First-principles data

ZnGeN$_2$ [P3m1, #156], on the lattice of ZnSiN2; GGA-PBEsol; average nearest-neighbor distance 1.833 Å; average distance from the Ge site to the atoms in its nearest-neighbour shell 1.760 Å
AlInO$_3$ [R32, #155], +3% uniaxial strain along [1-100], other dimensions held; GGA-PBEsol; average nearest-neighbor distance 1.983 Å; shortest bond length from O to its first coordination sphere 1.924 Å; first-shell O bond distance (max.) 2.110 Å
GaInO$_3$ [R$\bar{3}$, #148], +3.38% shear strain between [1-100] and [11-20]; GGA-PBE; average nearest-neighbor distance 2.004 Å; shortest bond length from Ga to its first coordination sphere 1.964 Å; first-shell Ga bond distance (max.) 2.110 Å
ScB$_2$P$_3$ [Cmcm, #63], on the lattice of AlB2P3; rev-vdW-DF2; average nearest-neighbor distance 1.891 Å; mean bond length between the Sc site and its 3 nearest neighbours 2.343 Å
NbScC$_2$ [Pmma, #51], on the lattice of ScNbB2; r²SCAN; average nearest-neighbor distance 2.142 Å; mean bond length between the C site and its 2 nearest neighbours 2.197 Å
Nb$_2$TaCaO$_6$ [Amm2, #38], on the lattice of SrTaNb2O6; LDA; average nearest-neighbor distance 2.015 Å; mean bond length between the Ca site and its 10 nearest neighbours 2.619 Å
MoNbTaP$_3$ [R3, #146], +1.6% biaxial strain in the (10-10) plane, other dimensions held; GGA-PBEsol; average nearest-neighbor distance 2.513 Å; shortest bond length from Ta to its first coordination sphere 2.517 Å; first-shell Ta bond distance (max.) 2.533 Å
Al$_3$Ga$_2$Y$_3$N$_8$ [Pm, #6], on the lattice of In3Ga2Al3N8; r²SCAN; average nearest-neighbor distance 1.916 Å; mean bond length between the Y site and its 4 nearest neighbours 2.192 Å
Al$_3$GaIn$_2$N$_6$ [Cm, #8], +1.5% biaxial strain in the (001) plane, other dimensions held; GGA-PBE; average nearest-neighbor distance 1.972 Å; shortest bond length from In to its first coordination sphere 2.131 Å; first-shell In bond distance (max.) 2.211 Å
InGa$_2$AsSb$_2$ [I$\bar{4}$m2, #119], +1.5% shear strain between [001] and [110]; GGA-PBEsol; average nearest-neighbor distance 2.835 Å; shortest bond length from Sb to its first coordination sphere 2.850 Å; first-shell Sb bond distance (max.) 3.043 Å
ordered Zr$_{0.5}$Ti$_{0.5}$O$_2$ [Cmmm, #65], +1% biaxial strain in the (001) plane, other dimensions held; GGA-PBEsol; average nearest-neighbor distance 2.001 Å; shortest bond length from Ti to its first coordination sphere 1.979 Å; first-shell Ti bond distance (max.) 1.999 Å
ZnS [P6$_3$mc, #186], +1.6% biaxial strain in the (11-20) plane, other dimensions held; GGA-PBEsol; average nearest-neighbor distance 2.341 Å; shortest bond length from Zn to its first coordination sphere 2.340 Å; first-shell Zn bond distance (max.) 2.353 Å
MoTiN$_2$ [P$\bar{6}$m2, #187], on the lattice of ZrMoN2; GGA-PBEsol; average nearest-neighbor distance 2.212 Å; mean bond length between the Ti site and its 6 nearest neighbours 2.289 Å
Ge2PBr, sheet, +1% biaxial strain in its plane; GGA-PBEsol; average nearest-neighbor distance 2.481 Å; out-of-plane distance between the outermost atoms 8.412 Å; shortest bond length from Br to its first coordination sphere 2.662 Å; first-shell Br bond distance (max.) 2.662 Å
MoP [P$\bar{6}$m2, #187], -2.4% biaxial strain in the (0001) plane, other dimensions held; GGA-PBE; average nearest-neighbor distance 2.426 Å; shortest bond length from P to its first coordination sphere 2.426 Å; first-shell P bond distance (max.) 2.426 Å
SnCdBr$_6$, 2D sheet, on the lattice of ZnSnBr6; GGA-PBE; average nearest-neighbor distance 2.667 Å; out-of-plane distance between the outermost atoms 3.164 Å; mean bond length between the Cd site and its 6 nearest neighbours 2.781 Å
WV$_2$TiN$_4$ [Pmm2, #25], +1.6% biaxial strain in the (001) plane, other dimensions held; GGA-PBE; average nearest-neighbor distance 2.124 Å; shortest bond length from W to its first coordination sphere 2.102 Å; first-shell W bond distance (max.) 2.145 Å
BiSe$_3$ [P4/mmm, #123], on the lattice of AuSe3; PBE+D3(BJ); average nearest-neighbor distance 2.692 Å; mean bond length between the Bi site and its 6 nearest neighbours 2.820 Å
laurionite (HPbOCl), +6.75% shear strain between [001] and [010]; rev-vdW-DF2; average nearest-neighbor distance 1.715 Å; shortest bond length from Cl to its first coordination sphere 2.475 Å; first-shell Cl bond distance (max.) 2.807 Å
SnHfSe$_2$S$_2$, 2D sheet; GGA-PBE; average nearest-neighbor distance 2.590 Å; out-of-plane distance between the outermost atoms 3.087 Å; length of lattice vector a 3.720 Å; unit-cell parameter b 6.606 Å; mean bond length between the Hf site and its 6 nearest neighbours 2.641 Å
ordered Ba$_{0.5}$Sr$_{0.5}$Mg$_2$Sb$_2$ [P$\bar{3}$m1, #164], on the lattice of BaSrMg4Bi4; GGA-PBE; average nearest-neighbor distance 3.074 Å; mean bond length between the Sb site and its 4 nearest neighbours 2.959 Å
ordered MoS$_{1.5}$Te$_{0.5}$, 2D sheet, +1.5% biaxial strain in its plane; r²SCAN; average nearest-neighbor distance 2.463 Å; out-of-plane distance between the outermost atoms 3.947 Å; shortest bond length from Mo to its first coordination sphere 2.405 Å; first-shell Mo bond distance (max.) 2.734 Å
TiSe$_2$O$_6$ [P2$_1$/c, #14], +3% biaxial strain in the (100) plane, other dimensions held; GGA-PBE; average nearest-neighbor distance 1.753 Å; shortest bond length from Ti to its first coordination sphere 1.969 Å; first-shell Ti bond distance (max.) 1.999 Å
CuCoTi$_2$ [P4/mmm, #123], +2% biaxial strain in the (100) plane, other dimensions held; GGA-PBE; average nearest-neighbor distance 2.637 Å; shortest bond length from Ti to its first coordination sphere 2.613 Å; first-shell Ti bond distance (max.) 3.369 Å